At the r2SCAN meta-GGA level, the (100) face of La3O7Rh2 (Cmc2_1, orthorhombic) shows a surface energy of 0.83 J/m2.
According to r2SCAN meta-GGA, the (100) face of Ag15B8CuGa8O32 (C2, monoclinic) has a surface energy of 1.36 J/m2.
According to r2SCAN meta-GGA, the (111) face of AcBaNO3Si (Pnma, orthorhombic) has a surface energy of 1.08 J/m2.
At the r²SCAN+rVV10 level, the (121) face of Mg17Sb4Te11 (Imm2, orthorhombic) shows a surface energy of 0.53 J/m2.
According to r²SCAN+rVV10, the (01-15) face of As4Mg9Te5Zn2 (R-3m, rhombohedral) has a surface energy of 0.64 J/m2.
At the r2SCAN meta-GGA level, the (11-20) face of lanthanum lutetium oxide (R-3, rhombohedral) shows a surface energy of 1.07 J/m2.
At the r2SCAN meta-GGA level, the (112) face of BeSiTi (Pnma, orthorhombic) shows a surface energy of 2.04 J/m2.
At the r2SCAN meta-GGA level, the (0001) surface of Ba9Ge3N10 (P63/m) shows a surface energy of 0.37 J/m2.
According to r²SCAN+rVV10, the (10-14) surface of Li2Rh3Sn (P-3m1) has a surface energy of 1.89 J/m2.
At the r2SCAN meta-GGA level, the (101) face of Ge7In16PdS32 (C2/m, monoclinic) shows a surface energy of 0.21 J/m2.
According to r2SCAN meta-GGA, the (11-20) surface of Ti2Mo3N6 (P63/mcm) has a surface energy of 2.04 J/m2.
At the r2SCAN meta-GGA level, the (101) face of cobalt monoboride (Cmcm, orthorhombic) shows a surface energy of 2.25 J/m2.
At the r2SCAN meta-GGA level, the (0001) surface of TaPd6Al (P63/mmc) shows a surface energy of 1.75 J/m2.
According to r2SCAN meta-GGA, the (110) face of O3ScTi (Pnma, orthorhombic) has a surface energy of 1.51 J/m2.
According to r2SCAN meta-GGA, the (001) surface of Th8Zn5Ga3Si10 (Amm2) has a surface energy of 1.04 J/m2.
According to r2SCAN meta-GGA, the (001) face of GdLuO3 (Pnma, orthorhombic) has a surface energy of 1.34 J/m2.
At the r2SCAN meta-GGA level, the (11-21) face of Al2Ru (P6_222, hexagonal) shows a surface energy of 2.07 J/m2.
According to r2SCAN meta-GGA, the (0001) face of aluminium sulphide (R-3c, rhombohedral) has a surface energy of 0.31 J/m2.
At the r2SCAN meta-GGA level, the (01-18) face of LuN4Pa3 (R-3m, rhombohedral) shows a surface energy of 1.71 J/m2.
According to r2SCAN meta-GGA, the (10-12) face of ordered Hf0.5Ti0.5N (P6_3/mmc, hexagonal) has a surface energy of 2.00 J/m2.
At the r²SCAN+rVV10 level, the (021) face of Cu4S20Sc10Tl5 (Cmcm, orthorhombic) shows a surface energy of 0.69 J/m2.
At the r2SCAN meta-GGA level, the (102) face of BeHgSe2 (I-42d, tetragonal) shows a surface energy of 0.32 J/m2.
At the r²SCAN+rVV10 level, the (201) face of BiO3Tl (Pca2_1, orthorhombic) shows a surface energy of 0.76 J/m2.
At the r²SCAN+rVV10 level, the (111) face of BaSe2Sr3Te2 (P4/nmm, tetragonal) shows a surface energy of 0.48 J/m2.